Ag₂Hg₂SiSe₃S₂ in P1 by G₀W₀@r²SCAN (with r²SCAN's spin-orbit coupling added) -> computed minimum direct band gap (G0W0+SOC) 1.32 eV, smallest vertical gap minus band gap by single-shot GW including spin-orbit effects 0.04 eV
Ca₂SnO₄ (calcium tin oxide) in Pbam by G₀W₀@r²SCAN (with r²SCAN's spin-orbit coupling added) -> computed minimum direct band gap (G0W0+SOC) 5.21 eV, smallest vertical gap minus band gap by single-shot GW including spin-orbit effects 0.03 eV
K₄Ta₂Se₉ (potassium tantalum selenide) in P1̄ by G₀W₀@r²SCAN (with r²SCAN's spin-orbit coupling added) -> computed minimum direct band gap (G0W0+SOC) 2.91 eV, smallest vertical gap minus band gap by single-shot GW including spin-orbit effects 0.04 eV
Ca3GeSe3S in R3m by G₀W₀@r²SCAN (with r²SCAN's spin-orbit coupling added) -> computed minimum direct band gap (G0W0+SOC) 1.69 eV, smallest vertical gap minus band gap by single-shot GW including spin-orbit effects 0.00 eV
RuTeSe in P2₁3 by G₀W₀@r²SCAN (with r²SCAN's spin-orbit coupling added) -> computed minimum direct band gap (G0W0+SOC) 0.68 eV, smallest vertical gap minus band gap by single-shot GW including spin-orbit effects 0.17 eV
Sr₅Bi₂O₂ (strontium bismuth oxide) in Pbam by G₀W₀@r²SCAN (with r²SCAN's spin-orbit coupling added) -> computed minimum direct band gap (G0W0+SOC) 1.54 eV, smallest vertical gap minus band gap by single-shot GW including spin-orbit effects 0.00 eV
Cs₂HgCd₂Te₄ (cesium mercury cadmium telluride) in Ibam by G₀W₀@r²SCAN (with r²SCAN's spin-orbit coupling added) -> computed minimum direct band gap (G0W0+SOC) 2.33 eV, smallest vertical gap minus band gap by single-shot GW including spin-orbit effects 0.00 eV
ScIn₃O₆ (scandium indium oxide) in R3 by G₀W₀@r²SCAN (with r²SCAN's spin-orbit coupling added) -> computed minimum direct band gap (G0W0+SOC) 4.15 eV, smallest vertical gap minus band gap by single-shot GW including spin-orbit effects 0.12 eV
Hg₆SiAs₂S₂F₆ in P3m1 by G₀W₀@r²SCAN (with r²SCAN's spin-orbit coupling added) -> computed minimum direct band gap (G0W0+SOC) 3.13 eV, smallest vertical gap minus band gap by single-shot GW including spin-orbit effects 0.04 eV
AlSiCN in P3m1 by G₀W₀@r²SCAN -> computed minimum direct band gap (G0W0+SOC) 5.83 eV, smallest vertical gap minus band gap by single-shot GW including spin-orbit effects 0.91 eV
Na₂ZrO₃ (sodium zirconium oxide) in C2/c by G₀W₀@r²SCAN (with r²SCAN's spin-orbit coupling added) -> computed minimum direct band gap (G0W0+SOC) 7.21 eV, smallest vertical gap minus band gap by single-shot GW including spin-orbit effects 0.08 eV
LiCdTeCl in I2₁2₁2₁ by G₀W₀@r²SCAN (with r²SCAN's spin-orbit coupling added) -> computed minimum direct band gap (G0W0+SOC) 3.58 eV, smallest vertical gap minus band gap by single-shot GW including spin-orbit effects 0.00 eV
MgAl₂₈O₄₂ (magnesium aluminum oxide) in P3 by G₀W₀@r²SCAN -> computed minimum direct band gap (G0W0+SOC) 3.36 eV, smallest vertical gap minus band gap by single-shot GW including spin-orbit effects 0.02 eV
CdSnI4 in P-3m1 by G₀W₀@r²SCAN (with r²SCAN's spin-orbit coupling added) -> computed minimum direct band gap (G0W0+SOC) 2.92 eV, smallest vertical gap minus band gap by single-shot GW including spin-orbit effects 0.19 eV
SeO₃ in R3̄c by G₀W₀@r²SCAN (with r²SCAN's spin-orbit coupling added) -> computed minimum direct band gap (G0W0+SOC) 2.35 eV, smallest vertical gap minus band gap by single-shot GW including spin-orbit effects 0.00 eV
TaSbO4 in Cc by G₀W₀@r²SCAN (with r²SCAN's spin-orbit coupling added) -> computed minimum direct band gap (G0W0+SOC) 4.32 eV, smallest vertical gap minus band gap by single-shot GW including spin-orbit effects 0.13 eV